GeBiSbS$_4$, 2D form, in-plane strain: +1.6%, biaxial
functional: PET-OMAD-S (machine-learned potential)
E(ε) − E(0): 3.093 meV/atom
mean normal membrane stress (tension positive): 1.516 N/m

zinc monosulfide (ZnS) (P3m1), uniaxially strained by -1.2% along [0001]
functional: Stillinger-Weber (force field)
E(ε) − E(0): 0.611 meV/atom
stress along the uniaxial loading direction (positive for tension): -0.704 GPa

W2S3Se, sheet, -1.5% uniaxial strain along a shortest lattice vector
functional: Stillinger-Weber (force field)
E(ε) − E(0): 2.545 meV/atom
uniaxial stress (tension positive): -1.884 N/m

Pb4SSeTe2 (Pmm2, No. 25), -0.8% (001) biaxial strain
functional: PET-MAD-S 1.6 (machine-learned potential)
E(ε) − E(0): 0.992 meV/atom
mean biaxial stress (tension positive): -0.622 GPa

PdAuSn4Sb4 (C222), -1.2% uniaxial strain along [010]
functional: MACE-MPA-0 (machine-learned potential)
E(ε) − E(0): 0.539 meV/atom
stress along the uniaxial loading direction (positive for tension): -0.562 GPa

stannous sulfide (SnS), 2D form, in-plane strain: -1.5%, biaxial
functional: r²SCAN
remark: doubtful: it relaxed to a cell whose proportions differ from the given one's by over 8%
E(ε) − E(0): 2.747 meV/atom
mean normal membrane stress (tension positive): -0.688 N/m

MgZn$_2$O$_3$ (P3m1), (10$\bar{1}$0)-plane biaxial strain: -3%
functional: GGA-PBEsol
E(ε) − E(0): 11.91 meV/atom
mean biaxial stress (tension positive): -5.072 GPa

Nb$_3$Mn$_8$Al (P3m1), (0001)-plane biaxial strain: -3%
functional: PET-OMat-S (machine-learned potential)
E(ε) − E(0): 23.48 meV/atom
mean biaxial stress (tension positive): -10.34 GPa

TiPtSi (Pnma), (100)-plane biaxial strain: -1.2%
functional: GGA-PBE
E(ε) − E(0): 4.812 meV/atom
mean biaxial stress (tension positive): -4.223 GPa

HgZn2SeTe2 (P3m1), +4.5% biaxial strain in the (10-10) plane
functional: Stillinger-Weber (force field)
E(ε) − E(0): 29.15 meV/atom
mean biaxial stress (tension positive): 3.644 GPa

Cd3SSeTe (P3m1), -1.5% (0001) biaxial strain
functional: r²SCAN
E(ε) − E(0): 3.996 meV/atom
mean biaxial stress (tension positive): -1.298 GPa

alpha-quartz SiO2 (P3221), +1.2% biaxial strain in the (10-10) plane
functional: rigid-ion Morse (force field)
E(ε) − E(0): 1.120 meV/atom
mean biaxial stress (tension positive): 1.152 GPa

YLuSi$_2$O$_7$ (C2/m), (100)-plane biaxial strain: -1.5%
functional: PET-OMat-S (machine-learned potential)
E(ε) − E(0): 3.902 meV/atom
mean biaxial stress (tension positive): -3.219 GPa

ordered NbAs$_{0.25}$P$_{0.75}$ (Pmm2), uniaxially strained by +0.75% along [010]
functional: GGA-PBEsol
E(ε) − E(0): 0.616 meV/atom
stress along the uniaxial loading direction (positive for tension): 1.774 GPa

InSbSeTe$_2$ (R3m), uniaxially strained by +1.5% along [1$\bar{1}$00]
functional: DFT-LDA
E(ε) − E(0): 1.175 meV/atom
stress along the uniaxial loading direction (positive for tension): 0.879 GPa

zinc monoxide (ZnO), (0001)-plane biaxial strain: -0.75%
functional: GGA-PBE
E(ε) − E(0): 0.998 meV/atom
mean biaxial stress (tension positive): -1.573 GPa

tungsten(IV) selenide (WSe$_2$), 2D form, in-plane strain: +0.5%, biaxial
functional: SevenNet-l3i5 (machine-learned potential)
E(ε) − E(0): 0.699 meV/atom
mean normal membrane stress (tension positive): 0.693 N/m

Hg5Se4Te (I-4m2), +2% uniaxial strain along [001], other dimensions held
functional: MACE-MPA-0 (machine-learned potential)
E(ε) − E(0): 1.863 meV/atom
stress along the uniaxial loading direction (positive for tension): 0.929 GPa

Ta5N6 (P63/mcm), +0.8% uniaxial strain along [11-20]
functional: GGA-PBE
E(ε) − E(0): 0.915 meV/atom
stress along the uniaxial loading direction (positive for tension): 3.426 GPa

Ba$_3$ZrTi$_2$O$_9$ (P4/mmm), (100)-plane biaxial strain: -1.5%
functional: SevenNet-0 (machine-learned potential)
E(ε) − E(0): 6.312 meV/atom
mean biaxial stress (tension positive): -4.974 GPa

B20 MnSi (P213), -2.25% biaxial strain in the (001) plane, other dimensions held
functional: PET-OMat-S (machine-learned potential)
E(ε) − E(0): 15.56 meV/atom
mean biaxial stress (tension positive): -10.32 GPa

SnSSe (C2/m), uniaxially strained by +2% along [010]
functional: DFT-LDA
E(ε) − E(0): 2.773 meV/atom
stress along the uniaxial loading direction (positive for tension): 1.894 GPa

ordered Mg$_{0.5}$Zn$_{0.5}$O (P3m1), (0001)-plane biaxial strain: -1.5%
functional: GGA-PBEsol
E(ε) − E(0): 3.612 meV/atom
mean biaxial stress (tension positive): -3.173 GPa

Rb2PdF6 (Fm-3m), -3% biaxial strain in the (001) plane
functional: GGA-PBEsol
E(ε) − E(0): 3.578 meV/atom
mean biaxial stress (tension positive): -1.087 GPa

Ba2ZrSnO6 (P4/mmm), -2.4% biaxial strain in the (110) plane
functional: SevenNet-0 (machine-learned potential)
E(ε) − E(0): 17.12 meV/atom
mean biaxial stress (tension positive): -7.930 GPa

rutile titanium(IV) oxide (P4$_2$/mnm), under biaxial strain of +3% in the (100) plane, other dimensions fixed
functional: GGA-PBE
E(ε) − E(0): 28.99 meV/atom
mean biaxial stress (tension positive): 13.67 GPa

Ti8Si5Ge3 (C2/m), -2% biaxial strain in the (100) plane
functional: MACE-MPA-0 (machine-learned potential)
remark: doubtful
E(ε) − E(0): 3.749 meV/atom
mean biaxial stress (tension positive): -2.249 GPa

FeI2, sheet, +1.2% biaxial strain in its plane
functional: SevenNet-l3i5 (machine-learned potential)
E(ε) − E(0): 1.692 meV/atom
mean normal membrane stress (tension positive): 0.474 N/m

Co$_2$Pt$_3$PdNi$_2$ (Pmm2), (100)-plane biaxial strain: -1%
functional: MACE-MPA-0 (machine-learned potential)
E(ε) − E(0): 2.362 meV/atom
mean biaxial stress (tension positive): -2.874 GPa

Ga4PAsSb2 (Cm), -1% biaxial strain in the (001) plane
functional: MACE-MPA-0 (machine-learned potential)
E(ε) − E(0): 1.556 meV/atom
mean biaxial stress (tension positive): -0.980 GPa

Sr$_3$ZrHf$_2$O$_9$ (P4/mmm), (001)-plane biaxial strain: +3%
functional: PET-MAD-S 1.6 (machine-learned potential)
E(ε) − E(0): 28.18 meV/atom
mean biaxial stress (tension positive): 10.12 GPa

NiCuAl$_2$ (P4/mmm), (001)-plane biaxial strain: +1%
functional: MACE-MPA-0 (machine-learned potential)
E(ε) − E(0): 0.649 meV/atom
mean biaxial stress (tension positive): 0.855 GPa